Relaxed structures from a DFT study of Ni at the Σ5 (310)[001] symmetric tilt grain boundary in fcc Al

They can include metastable forms and reference structures, such as a clean host or a free molecule. Learned potentials proposed many of the starting structures, and made any amorphous part.

A periodic cell (Al176Ni), relaxed in r2SCAN with the first 24 atoms held:
177
Lattice="7.9893 6.3161 0 -7.9893 6.3161 0 0 0 28.652" pbc="T T T"
Al -0.998 0.87 0
Al -2.996 2.927 0
Al 0.999 2.927 0
Al -4.993 7.186 0
Al -0.999 7.186 0
Al 2.996 7.186 0
Al -2.996 9.243 0
Al 0.999 9.243 0
Al -2.996 5.407 1.286
Al 0.999 5.407 1.286
Al 4.993 5.407 1.286
Al 0.999 11.723 1.286
Al -0.998 3.461 1.794
Al 2.996 3.46 1.794
Al -0.999 9.777 1.794
Al 2.996 9.777 1.794
Al -0.998 3.461 26.858
Al 2.996 3.46 26.858
Al -0.999 9.777 26.858
Al 2.996 9.777 26.858
Al -2.996 5.407 27.366
Al 0.999 5.407 27.366
Al 4.993 5.407 27.366
Al 0.999 11.723 27.366
Al 1 1.569 2.374
Al -2.995 7.886 2.376
Al 1 7.887 2.373
Al 4.995 7.886 2.375
Al -4.992 6.022 3.036
Al -0.998 6.022 3.034
Al 2.996 6.022 3.033
Al 6.991 6.021 3.035
Al -2.992 4.091 3.715
Al 1.002 4.093 3.717
Al 4.998 4.091 3.716
Al 1.003 10.405 3.719
Al -0.994 2.208 4.293
Al -4.99 8.523 4.294
Al -0.995 8.523 4.292
Al 3 8.523 4.292
Al -6.985 6.632 4.933
Al -2.989 6.632 4.942
Al 1.004 6.636 4.934
Al 4.998 6.632 4.941
Al -4.985 4.736 5.566
Al -0.992 4.739 5.566
Al 3.005 4.738 5.565
Al -0.991 11.052 5.565
Al -2.989 2.838 6.203
Al 1.007 2.837 6.205
Al -2.986 9.152 6.204
Al 1.006 9.151 6.209
Al -0.987 0.935 6.822
Al -4.982 7.252 6.822
Al -0.986 7.254 6.83
Al 3.007 7.253 6.83
Al -2.984 5.356 7.474
Al 1.009 5.366 7.457
Al 5.001 5.355 7.476
Al 1.009 11.672 7.459
Al -0.99 3.461 8.09
Al 3.016 3.462 8.091
Al -0.988 9.774 8.098
Al 3.014 9.775 8.098
Al 1.012 1.555 8.715
Al -2.979 7.877 8.726
Al 1.013 7.875 8.741
Al 5.005 7.876 8.727
Al -4.971 5.971 9.343
Al 7.001 5.97 9.343
Al -0.985 5.984 9.362
Al 3.014 5.984 9.364
Al -2.966 4.086 10.034
Al 1.016 4.117 9.96
Al 5.001 4.086 10.034
Al 1.017 10.398 9.997
Al -0.992 2.193 10.568
Al -4.965 8.51 10.568
Al -0.993 8.526 10.597
Al 3.025 8.527 10.6
Al -6.972 6.573 11.227
Al -2.967 6.599 11.26
Al 1.019 6.604 11.278
Al 5.006 6.6 11.259
Al -4.97 4.729 11.92
Al -0.976 4.739 11.946
Al 3.013 4.74 11.946
Al -0.981 11.047 11.92
Al 1.02 2.86 12.349
Al 1.02 9.164 12.519
Al -2.935 2.848 12.58
Al -3.014 9.164 12.578
Al -0.979 0.875 13.015
Al -4.972 7.188 13.014
Al -0.985 7.227 13.036
Al 3.024 7.227 13.036
Ni 1.02 1.538 14.334
Al -0.831 3.382 14.321
Al 2.874 3.38 14.321
Al -0.97 9.721 14.32
Al 3.014 9.719 14.32
Al -2.991 5.461 14.356
Al 5.032 5.466 14.351
Al 1.018 5.568 14.393
Al 1.021 11.697 14.437
Al -0.997 0.906 15.639
Al -4.952 7.222 15.638
Al -0.994 7.253 15.621
Al 3.036 7.253 15.622
Al -2.942 2.876 16.073
Al -3.014 9.192 16.074
Al 1.017 9.173 16.137
Al 1.018 2.888 16.298
Al -4.971 4.747 16.721
Al -0.976 4.757 16.699
Al 3.014 4.757 16.7
Al -0.981 11.065 16.723
Al -6.972 6.592 17.406
Al -2.97 6.615 17.394
Al 1.018 6.618 17.369
Al 5.004 6.616 17.397
Al -0.992 2.213 18.08
Al -4.968 8.529 18.081
Al -0.993 8.546 18.053
Al 3.021 8.546 18.052
Al -2.968 4.102 18.619
Al 5 4.102 18.619
Al 1.016 4.134 18.692
Al 1.016 10.415 18.653
Al -4.976 5.984 19.299
Al -0.985 5.997 19.286
Al 3.012 5.997 19.285
Al 7.004 5.984 19.301
Al 1.014 1.568 19.93
Al -2.979 7.889 19.924
Al 1.014 7.888 19.91
Al 5.007 7.888 19.924
Al -0.991 3.474 20.562
Al 3.015 3.475 20.561
Al -0.99 9.787 20.553
Al 3.013 9.788 20.554
Al -2.981 5.368 21.176
Al 1.011 5.377 21.193
Al 5.004 5.368 21.175
Al 1.012 11.684 21.19
Al -0.99 0.947 21.828
Al -4.984 7.263 21.828
Al -0.99 7.263 21.821
Al 3.005 7.264 21.821
Al -2.989 2.846 22.449
Al 1.007 2.845 22.446
Al -2.987 9.162 22.448
Al 1.007 9.159 22.443
Al -4.986 4.745 23.085
Al -0.994 4.746 23.085
Al 3.003 4.746 23.086
Al -0.993 11.059 23.086
Al -6.984 6.639 23.719
Al -2.988 6.638 23.71
Al 1.005 6.643 23.718
Al 4.999 6.639 23.71
Al -0.993 2.211 24.359
Al -4.99 8.527 24.358
Al -0.995 8.525 24.36
Al 3.001 8.526 24.36
Al -2.991 4.093 24.937
Al 1.004 4.093 24.934
Al 4.998 4.093 24.937
Al 1.005 10.407 24.935
Al -4.991 6.026 25.617
Al -0.997 6.025 25.619
Al 2.999 6.026 25.619
Al 6.993 6.024 25.617
Al 1.001 1.57 26.279
Al -2.994 7.886 26.277
Al 1 7.887 26.28
Al 4.997 7.887 26.277

A periodic cell (Al176Ni), relaxed in r2SCAN with the first 24 atoms held:
177
Lattice="7.9893 6.3161 0 -7.9893 6.3161 0 0 0 28.652" pbc="T T T"
Al -0.998 0.87 0
Al -2.996 2.927 0
Al 0.999 2.927 0
Al -4.993 7.186 0
Al -0.999 7.186 0
Al 2.996 7.186 0
Al -2.996 9.243 0
Al 0.999 9.243 0
Al -2.996 5.407 1.286
Al 0.999 5.407 1.286
Al 4.993 5.407 1.286
Al 0.999 11.723 1.286
Al -0.998 3.461 1.794
Al 2.996 3.46 1.794
Al -0.999 9.777 1.794
Al 2.996 9.777 1.794
Al -0.998 3.461 26.858
Al 2.996 3.46 26.858
Al -0.999 9.777 26.858
Al 2.996 9.777 26.858
Al -2.996 5.407 27.366
Al 0.999 5.407 27.366
Al 4.993 5.407 27.366
Al 0.999 11.723 27.366
Al 1.001 1.557 2.368
Al -2.994 7.875 2.365
Al 1 7.877 2.367
Al 4.996 7.876 2.365
Al -4.993 6.004 3.033
Al -0.998 6.006 3.031
Al 2.997 6.004 3.031
Al 6.992 6.004 3.032
Al -2.993 4.066 3.711
Al 1.003 4.065 3.706
Al 4.999 4.065 3.713
Al 1.002 10.385 3.707
Al -0.995 2.176 4.28
Al -4.987 8.493 4.28
Al -0.996 8.495 4.28
Al 3.001 8.494 4.279
Al -6.986 6.597 4.932
Al -2.993 6.597 4.926
Al 1.004 6.597 4.925
Al 5.002 6.595 4.927
Al -0.992 4.696 5.549
Al -4.988 4.695 5.563
Al 3.005 4.696 5.55
Al -0.987 11.012 5.561
Al -2.993 2.784 6.196
Al 1.007 2.787 6.183
Al -2.983 9.102 6.196
Al 1.006 9.112 6.181
Al -0.993 0.879 6.819
Al -4.976 7.195 6.818
Al -0.99 7.201 6.805
Al 3.01 7.2 6.807
Al 1.008 5.301 7.439
Al -2.993 5.294 7.453
Al 5.011 5.294 7.452
Al 1.009 11.614 7.466
Al -0.991 3.388 8.059
Al 3.018 3.386 8.06
Al -0.978 9.703 8.093
Al 3.005 9.702 8.093
Al 1.012 1.476 8.699
Al -2.963 7.8 8.734
Al 1.011 7.83 8.675
Al 4.988 7.801 8.737
Al -1.009 5.909 9.302
Al 3.035 5.91 9.303
Al -4.965 5.905 9.354
Al 6.991 5.904 9.353
Al 1.014 3.999 9.939
Al -3.019 4.01 9.984
Al 5.051 4.01 9.986
Al 1.016 10.314 10
Al -1.006 2.103 10.537
Al -4.954 8.417 10.538
Al -0.996 8.422 10.646
Al 3.027 8.423 10.646
Al 1.016 6.551 11.072
Al -6.972 6.469 11.231
Al -2.942 6.55 11.348
Al 4.977 6.551 11.347
Al -1.06 4.601 11.757
Al 3.094 4.598 11.758
Al -4.957 4.663 11.919
Al -0.997 10.978 11.919
Al 1.02 2.65 12.354
Al 1.018 9.097 12.497
Al -2.944 2.778 12.614
Al -3.006 9.09 12.611
Ni 1.017 4.991 12.912
Al -0.945 0.833 13.04
Al -5.007 7.149 13.041
Al -0.755 6.936 13.117
Al 2.788 6.933 13.118
Al -0.786 3.578 14.272
Al 2.825 3.577 14.271
Al -0.951 9.704 14.302
Al 2.989 9.704 14.303
Al -3.009 5.486 14.442
Al 5.044 5.489 14.444
Al 1.018 11.796 14.518
Al 1.015 5.63 15.114
Al -0.958 1.061 15.608
Al -4.99 7.376 15.608
Al -1.066 7.357 15.672
Al 3.103 7.358 15.672
Al -2.936 2.973 16.069
Al -3.023 9.289 16.07
Al 1.016 9.236 16.154
Al 1.017 2.927 16.258
Al -4.969 4.832 16.686
Al -0.988 11.147 16.685
Al -1.016 4.826 16.795
Al 3.045 4.827 16.796
Al -6.972 6.673 17.38
Al -3.012 6.698 17.394
Al 5.045 6.696 17.392
Al 1.015 6.762 17.507
Al -0.994 2.298 18.086
Al -4.971 8.614 18.086
Al -1.007 8.636 18.075
Al 3.03 8.636 18.075
Al 1.012 10.493 18.642
Al -2.996 4.18 18.651
Al 1.012 4.193 18.705
Al 5.02 4.18 18.653
Al -4.99 6.054 19.287
Al -0.999 6.073 19.311
Al 3.022 6.072 19.312
Al 7.013 6.054 19.287
Al 1.012 1.633 19.929
Al -2.983 7.95 19.928
Al 5.007 7.95 19.928
Al 1.01 7.975 19.966
Al -0.994 3.535 20.574
Al 3.013 3.535 20.574
Al -0.991 9.855 20.572
Al 3.008 9.854 20.572
Al -2.99 5.429 21.189
Al 1.009 5.434 21.201
Al 5.008 5.428 21.19
Al 1.009 11.742 21.186
Al -0.992 0.997 21.829
Al -4.988 7.313 21.829
Al -0.997 7.317 21.841
Al 3.006 7.318 21.842
Al -2.99 2.889 22.456
Al 1.006 2.889 22.456
Al -2.99 9.205 22.457
Al 1.004 9.211 22.466
Al -4.987 4.787 23.09
Al -0.995 4.787 23.091
Al 3.001 4.787 23.091
Al -0.996 11.102 23.092
Al -6.985 6.673 23.717
Al -2.993 6.674 23.722
Al 1.004 6.676 23.726
Al 5 6.674 23.722
Al -0.995 2.237 24.363
Al -4.992 8.553 24.363
Al -0.998 8.555 24.368
Al 3 8.555 24.367
Al -2.992 4.115 24.939
Al 1.002 4.116 24.938
Al 4.998 4.114 24.939
Al 1.003 10.434 24.942
Al -4.992 6.045 25.625
Al -0.997 6.043 25.627
Al 2.999 6.043 25.626
Al 6.993 6.045 25.626
Al 1 1.579 26.28
Al -2.996 7.896 26.281
Al 1 7.895 26.282
Al 4.995 7.896 26.282

A periodic cell (Al175Ni), relaxed in r2SCAN with the first 24 atoms held:
176
Lattice="7.9893 6.3161 0 -7.9893 6.3161 0 0 0 28.652" pbc="T T T"
Al -0.998 0.87 0
Al -2.996 2.927 0
Al 0.999 2.927 0
Al -4.993 7.186 0
Al -0.999 7.186 0
Al 2.996 7.186 0
Al -2.996 9.243 0
Al 0.999 9.243 0
Al -2.996 5.407 1.286
Al 0.999 5.407 1.286
Al 4.993 5.407 1.286
Al 0.999 11.723 1.286
Al -0.998 3.461 1.794
Al 2.996 3.46 1.794
Al -0.999 9.777 1.794
Al 2.996 9.777 1.794
Al -0.998 3.461 26.858
Al 2.996 3.46 26.858
Al -0.999 9.777 26.858
Al 2.996 9.777 26.858
Al -2.996 5.407 27.366
Al 0.999 5.407 27.366
Al 4.993 5.407 27.366
Al 0.999 11.723 27.366
Al 0.999 1.571 2.386
Al -2.995 7.886 2.387
Al 1.002 7.888 2.388
Al 4.994 7.887 2.387
Al -0.998 6.021 3.048
Al 2.999 6.022 3.05
Al 6.991 6.021 3.049
Al -4.994 6.02 3.051
Al -2.992 4.094 3.732
Al 1.004 4.095 3.732
Al 4.997 4.095 3.733
Al 1.003 10.41 3.732
Al -0.994 2.21 4.31
Al -4.991 8.526 4.311
Al -0.995 8.526 4.311
Al 3.001 8.527 4.31
Al -6.985 6.635 4.965
Al -2.99 6.636 4.961
Al 1.004 6.637 4.961
Al 5 6.635 4.965
Al -4.987 4.741 5.593
Al -0.991 4.743 5.591
Al 3.004 4.741 5.593
Al -0.991 11.057 5.596
Al -2.99 2.841 6.233
Al 1.008 2.841 6.233
Al -2.988 9.158 6.234
Al 1.006 9.159 6.234
Al -0.987 0.938 6.864
Al -4.98 7.259 6.857
Al -0.987 7.261 6.855
Al 3.006 7.26 6.856
Al -2.989 5.369 7.501
Al 1.011 5.37 7.499
Al 4.999 5.362 7.514
Al 1.011 11.678 7.515
Al -0.984 3.47 8.123
Al 3.016 3.469 8.132
Al -0.986 9.783 8.133
Al 3.003 9.787 8.13
Al 1.02 1.567 8.767
Al -2.98 7.88 8.767
Al 1.011 7.88 8.766
Al 4.999 7.885 8.767
Al -4.986 5.985 9.401
Al -0.984 5.989 9.391
Al 3.019 5.984 9.4
Al 7.006 5.976 9.411
Al -2.983 4.114 10.04
Al 1.02 4.112 10.04
Al 5.033 4.079 10.099
Al 0.993 10.396 10.097
Al -0.982 2.218 10.597
Al -4.964 8.534 10.623
Al -0.981 8.528 10.62
Al 3.001 8.536 10.624
Al -6.988 6.581 11.302
Al -2.972 6.629 11.319
Al 1.014 6.627 11.319
Al 5.03 6.58 11.305
Al -4.989 4.735 11.966
Al 3.031 4.735 11.968
Al -0.98 4.765 11.969
Al -0.979 10.999 12.108
Al -2.963 2.847 12.506
Al 1.005 2.847 12.507
Al -2.928 9.17 12.703
Al 0.973 9.172 12.702
Al -0.98 0.925 13.038
Al -4.992 7.222 13.044
Al 3.031 7.222 13.044
Al -0.977 7.287 13.056
Al -0.979 3.394 14.323
Al 2.939 3.407 14.322
Al 5.198 5.297 14.33
Al -2.951 5.486 14.345
Ni -0.976 9.604 14.326
Al 3.098 9.724 14.323
Al 0.841 11.615 14.331
Al 0.998 5.484 14.352
Al -0.977 0.927 15.61
Al -4.996 7.228 15.605
Al 3.04 7.229 15.605
Al -0.978 7.3 15.593
Al -2.932 9.175 15.949
Al 0.974 9.175 15.952
Al -2.964 2.853 16.144
Al 1.002 2.854 16.144
Al -0.978 11.002 16.545
Al -4.99 4.741 16.681
Al 3.03 4.74 16.678
Al -0.981 4.772 16.679
Al -6.991 6.585 17.346
Al -2.977 6.635 17.329
Al 1.013 6.633 17.326
Al 5.03 6.584 17.346
Al -0.983 2.224 18.05
Al -4.969 8.54 18.026
Al -0.983 8.534 18.029
Al 3.001 8.542 18.024
Al -2.985 4.119 18.61
Al 1.018 4.117 18.61
Al 5.032 4.084 18.552
Al 0.992 10.4 18.554
Al -4.987 5.988 19.248
Al 3.018 5.988 19.248
Al 7.006 5.98 19.241
Al -0.986 5.991 19.256
Al 1.021 1.57 19.883
Al -2.979 7.883 19.883
Al 1.013 7.885 19.883
Al 5.001 7.887 19.882
Al -0.987 3.471 20.527
Al 3.014 3.472 20.519
Al -0.986 9.788 20.518
Al 3.003 9.789 20.52
Al -2.987 5.372 21.149
Al 5.002 5.366 21.137
Al 1.014 11.682 21.137
Al 1.012 5.373 21.151
Al -0.99 0.941 21.787
Al -4.985 7.263 21.793
Al -0.991 7.264 21.795
Al 3.004 7.263 21.794
Al -2.99 2.842 22.418
Al 1.008 2.842 22.417
Al -2.989 9.162 22.417
Al 1.006 9.162 22.417
Al -4.989 4.743 23.058
Al -0.994 4.744 23.06
Al 3.003 4.744 23.059
Al -0.993 11.06 23.054
Al -6.985 6.639 23.687
Al -2.99 6.639 23.69
Al 1.005 6.64 23.691
Al 5.001 6.637 23.685
Al -0.994 2.209 24.342
Al -4.99 8.526 24.341
Al -0.994 8.527 24.341
Al 3.002 8.526 24.342
Al -2.992 4.093 24.921
Al 1.005 4.094 24.921
Al 4.997 4.094 24.919
Al 1.003 10.409 24.919
Al -4.993 6.022 25.602
Al -0.996 6.024 25.606
Al 3 6.022 25.602
Al 6.993 6.022 25.603
Al 1 1.57 26.267
Al -2.996 7.887 26.265
Al 1.001 7.888 26.264
Al 4.995 7.886 26.266

A periodic cell (Al176Ni), relaxed in r2SCAN with the first 24 atoms held:
177
Lattice="7.9893 6.3161 0 -7.9893 6.3161 0 0 0 28.652" pbc="T T T"
Al -0.998 0.87 0
Al -2.996 2.927 0
Al 0.999 2.927 0
Al -4.993 7.186 0
Al -0.999 7.186 0
Al 2.996 7.186 0
Al -2.996 9.243 0
Al 0.999 9.243 0
Al -2.996 5.407 1.286
Al 0.999 5.407 1.286
Al 4.993 5.407 1.286
Al 0.999 11.723 1.286
Al -0.998 3.461 1.794
Al 2.996 3.46 1.794
Al -0.999 9.777 1.794
Al 2.996 9.777 1.794
Al -0.998 3.461 26.858
Al 2.996 3.46 26.858
Al -0.999 9.777 26.858
Al 2.996 9.777 26.858
Al -2.996 5.407 27.366
Al 0.999 5.407 27.366
Al 4.993 5.407 27.366
Al 0.999 11.723 27.366
Al 1.002 1.57 2.373
Al -2.995 7.887 2.373
Al 1 7.888 2.375
Al 4.996 7.888 2.375
Al -4.992 6.025 3.032
Al -0.998 6.023 3.034
Al 2.998 6.024 3.036
Al 6.991 6.024 3.034
Al -2.989 4.093 3.714
Al 1.005 4.092 3.719
Al 4.997 4.092 3.718
Al 1.001 10.409 3.713
Al -0.992 2.21 4.29
Al -4.989 8.528 4.293
Al -0.998 8.524 4.29
Al 3 8.526 4.291
Al -6.984 6.638 4.934
Al -2.991 6.638 4.934
Al 1.005 6.635 4.938
Al 4.999 6.636 4.939
Al -4.985 4.745 5.559
Al -0.988 4.743 5.566
Al 3.004 4.742 5.574
Al -0.993 11.058 5.566
Al -2.984 2.842 6.196
Al 1.009 2.842 6.208
Al -2.991 9.158 6.21
Al 1.002 9.158 6.196
Al -0.985 0.939 6.827
Al -4.982 7.262 6.822
Al -0.989 7.257 6.827
Al 3.007 7.254 6.826
Al -2.984 5.366 7.46
Al 1.014 5.362 7.477
Al 4.998 5.36 7.479
Al 1.008 11.685 7.459
Al -0.977 3.464 8.094
Al 3.009 3.464 8.108
Al -0.993 9.78 8.093
Al 3.009 9.789 8.072
Al 1.015 1.565 8.735
Al -2.985 7.879 8.735
Al 1.012 7.881 8.71
Al 5.006 7.88 8.711
Al -4.977 5.986 9.339
Al -0.983 5.98 9.358
Al 3.012 5.981 9.377
Al 7.007 5.982 9.359
Al -2.972 4.089 9.984
Al 1.029 4.105 10.037
Al 4.999 4.104 10.039
Al 1.009 10.407 9.986
Al 3.014 8.532 10.536
Al -0.974 2.214 10.569
Al -4.977 8.524 10.6
Al -0.989 8.533 10.573
Al 0.997 6.638 11.224
Al 5.035 6.64 11.223
Al -6.975 6.572 11.254
Al -2.973 6.573 11.256
Al -4.974 4.714 11.875
Al -0.959 4.73 11.943
Al -1 11.047 11.947
Al 3.018 4.757 11.99
Al 1.005 2.773 12.492
Al -2.966 2.873 12.489
Al -2.962 9.089 12.495
Al 1.009 9.189 12.492
Al -0.97 0.894 13.022
Al -4.974 7.135 13.025
Al -0.986 7.207 13.023
Al 3.017 7.373 12.981
Al 3.018 3.175 14.319
Al -1.004 3.305 14.322
Ni 3.015 5.488 14.323
Al -0.95 9.622 14.324
Al 3.018 9.78 14.319
Al -2.946 5.422 14.378
Al 0.692 5.388 14.362
Al 5.339 5.388 14.35
Al 0.989 11.732 14.369
Al -0.974 0.906 15.634
Al -4.976 7.155 15.63
Al -0.985 7.224 15.635
Al 3.019 7.378 15.662
Al 1.001 2.784 16.159
Al -2.971 2.881 16.16
Al -2.967 9.102 16.158
Al 1.009 9.195 16.158
Al -0.966 4.735 16.711
Al 3.012 4.761 16.658
Al -0.999 11.052 16.71
Al -4.977 4.722 16.767
Al -6.978 6.58 17.395
Al -2.977 6.578 17.392
Al 0.995 6.644 17.423
Al 5.03 6.645 17.424
Al -0.979 2.225 18.08
Al -4.98 8.531 18.051
Al -0.992 8.542 18.079
Al 3.01 8.54 18.109
Al 1.024 4.112 18.615
Al 4.996 4.113 18.614
Al -2.978 4.097 18.667
Al 1.009 10.413 18.666
Al -4.982 5.989 19.307
Al -0.986 5.984 19.29
Al 3.008 5.988 19.272
Al 7.003 5.988 19.29
Al 1.013 1.568 19.916
Al -2.984 7.883 19.915
Al 1.014 7.885 19.939
Al 5.005 7.886 19.938
Al 3.007 3.47 20.544
Al -0.982 3.469 20.556
Al -0.994 9.786 20.559
Al 3.008 9.793 20.579
Al -2.984 5.371 21.19
Al 1.014 5.367 21.173
Al 4.999 5.367 21.173
Al 1.009 11.688 21.191
Al -0.99 0.946 21.826
Al -4.988 7.265 21.829
Al -0.993 7.262 21.824
Al 3.002 7.26 21.825
Al 1.007 2.845 22.443
Al -2.992 9.162 22.443
Al -2.986 2.844 22.457
Al 1.001 9.162 22.455
Al -4.99 4.746 23.091
Al -0.992 4.746 23.086
Al 3.001 4.747 23.078
Al -0.997 11.062 23.086
Al -6.985 6.641 23.717
Al -2.99 6.64 23.718
Al 1.006 6.639 23.714
Al 4.999 6.639 23.714
Al -0.993 2.209 24.363
Al -4.99 8.528 24.36
Al -0.997 8.525 24.363
Al 3 8.526 24.362
Al -2.99 4.092 24.939
Al 1.004 4.093 24.934
Al 4.997 4.092 24.935
Al 1.001 10.409 24.939
Al -4.991 6.026 25.62
Al -0.996 6.025 25.619
Al 2.999 6.024 25.617
Al 6.993 6.025 25.62
Al 0.999 1.57 26.279
Al -2.995 7.887 26.28
Al 1 7.886 26.277
Al 4.995 7.887 26.279

A periodic cell (Al175Ni), relaxed in r2SCAN with the first 24 atoms held:
176
Lattice="7.9893 6.3161 0 -7.9893 6.3161 0 0 0 28.652" pbc="T T T"
Al -0.998 0.87 0
Al -2.996 2.927 0
Al 0.999 2.927 0
Al -4.993 7.186 0
Al -0.999 7.186 0
Al 2.996 7.186 0
Al -2.996 9.243 0
Al 0.999 9.243 0
Al -2.996 5.407 1.286
Al 0.999 5.407 1.286
Al 4.993 5.407 1.286
Al 0.999 11.723 1.286
Al -0.998 3.461 1.794
Al 2.996 3.46 1.794
Al -0.999 9.777 1.794
Al 2.996 9.777 1.794
Al -0.998 3.461 26.858
Al 2.996 3.46 26.858
Al -0.999 9.777 26.858
Al 2.996 9.777 26.858
Al -2.996 5.407 27.366
Al 0.999 5.407 27.366
Al 4.993 5.407 27.366
Al 0.999 11.723 27.366
Al 1.001 1.574 2.384
Al -2.994 7.891 2.386
Al 1.001 7.89 2.385
Al 4.994 7.889 2.386
Al -4.994 6.026 3.047
Al -0.996 6.027 3.045
Al 2.999 6.026 3.048
Al 6.992 6.025 3.046
Al -2.991 4.099 3.728
Al 1.004 4.101 3.73
Al 4.999 4.099 3.732
Al 1.002 10.416 3.731
Al -0.993 2.216 4.307
Al -4.989 8.534 4.307
Al -0.995 8.534 4.309
Al 3.001 8.536 4.308
Al -6.984 6.644 4.96
Al -2.99 6.648 4.957
Al 1.005 6.648 4.957
Al 5 6.644 4.961
Al -4.986 4.753 5.59
Al -0.99 4.753 5.581
Al 3.005 4.754 5.59
Al -0.99 11.065 5.597
Al -2.99 2.855 6.227
Al 1.01 2.856 6.223
Al -2.989 9.169 6.233
Al 1.009 9.167 6.234
Al -0.987 7.271 6.848
Al -0.986 0.955 6.851
Al -4.979 7.275 6.853
Al 3.006 7.274 6.853
Al -2.986 5.38 7.489
Al 1.013 5.38 7.488
Al 5 5.379 7.505
Al 1.013 11.694 7.506
Al -0.983 3.488 8.11
Al 3.02 3.483 8.131
Al -0.984 9.793 8.135
Al 3.002 9.8 8.132
Al 1.02 1.593 8.752
Al -2.965 7.89 8.783
Al 0.998 7.89 8.782
Al 5.002 7.91 8.753
Al -4.971 6.005 9.393
Al -0.984 6.001 9.372
Al 3.008 6.006 9.394
Al 7.008 6.011 9.375
Al -2.966 4.148 10.039
Al 1.007 4.148 10.039
Al 5.034 4.1 10.067
Al 0.998 10.416 10.063
Al -0.98 2.262 10.6
Al -4.968 8.559 10.619
Al 3.008 8.559 10.619
Al -0.979 8.522 10.691
Al -6.988 6.629 11.263
Al -2.933 6.648 11.347
Al 0.98 6.647 11.349
Al 5.03 6.629 11.266
Al -4.984 4.766 11.952
Al 3.029 4.767 11.957
Al -0.977 4.878 12.012
Al -0.979 11.083 11.976
Al -2.947 2.914 12.515
Al 0.995 2.912 12.518
Al -2.953 9.093 12.589
Al 1 9.095 12.585
Ni -0.975 7.312 12.914
Al -0.979 0.952 13.031
Al -5.055 7.255 13.028
Al 3.099 7.259 13.028
Al -2.882 5.618 14.052
Al 0.937 5.612 14.053
Al -0.976 3.402 14.341
Al 2.981 3.414 14.323
Al 5.047 5.397 14.288
Al -0.975 9.627 14.29
Al 3.059 9.733 14.325
Al 0.994 11.715 14.302
Al -0.973 7.173 15.393
Al -0.977 0.882 15.605
Al -4.957 7.178 15.59
Al 3.003 7.183 15.592
Al -2.983 2.815 16.132
Al 1.022 2.814 16.125
Al -2.985 9.142 16.095
Al 1.026 9.145 16.099
Al -4.977 4.719 16.715
Al -0.978 4.737 16.681
Al 3.021 4.72 16.71
Al -0.978 11.029 16.671
Al -2.947 6.588 17.309
Al 0.987 6.589 17.311
Al -6.971 6.582 17.359
Al 5.011 6.582 17.36
Al -0.983 2.198 18.047
Al -4.974 8.506 18.036
Al -0.982 8.5 17.976
Al 3.008 8.507 18.04
Al -2.978 4.092 18.604
Al 1.016 4.091 18.602
Al 5.016 4.078 18.604
Al 1.01 10.396 18.605
Al -4.973 5.973 19.262
Al -0.985 5.977 19.257
Al 3.004 5.974 19.263
Al 7.006 5.97 19.26
Al 1.014 1.552 19.896
Al -2.973 7.865 19.876
Al 1.006 7.866 19.877
Al 5.008 7.868 19.896
Al -0.987 3.457 20.53
Al 3.01 3.452 20.527
Al -0.986 9.76 20.513
Al 3.009 9.769 20.528
Al -2.983 5.354 21.152
Al 1.011 5.354 21.152
Al 5.004 5.351 21.151
Al 1.012 11.669 21.152
Al -0.991 0.928 21.8
Al -4.982 7.248 21.799
Al -0.989 7.248 21.797
Al 3.002 7.248 21.8
Al -2.989 2.832 22.426
Al 1.007 2.832 22.425
Al -2.987 9.147 22.419
Al 1.004 9.147 22.421
Al -4.988 4.734 23.065
Al -0.993 4.736 23.063
Al 3.001 4.733 23.065
Al -0.994 11.048 23.06
Al -6.984 6.629 23.693
Al -2.991 6.63 23.694
Al 1.005 6.629 23.694
Al 4.999 6.629 23.693
Al -0.995 2.202 24.345
Al -4.988 8.519 24.346
Al -0.995 8.519 24.344
Al 3 8.518 24.347
Al -2.991 4.087 24.923
Al 1.004 4.088 24.924
Al 4.997 4.087 24.921
Al 1.003 10.404 24.922
Al -4.991 6.018 25.605
Al -0.996 6.018 25.604
Al 2.998 6.016 25.605
Al 6.993 6.016 25.605
Al 1 1.567 26.268
Al -2.995 7.884 26.269
Al 1.001 7.883 26.268
Al 4.995 7.884 26.268
